First-principles data

AgScF4 (R-3m) / r2SCAN / E_f -3.19 eV per atom
lithium bismuthate (LiBiO₃) (R3̄c), on the lattice of LiNbO3 / PBEsol (remark: without LO-TO splitting) / highest optical phonon frequency at Γ 736 cm⁻¹
WRu₂Co (P4/mmm) / PBEsol / bulk modulus B 329 GPa
SrTiO3 (P4mm), +1.6% biaxial strain in the (001) plane / HSE06 / theoretical Eg 3.25 eV [expt.: unstrained SrTiO3 (perovskite): band gap = 3.2 eV (indirect, approximate)]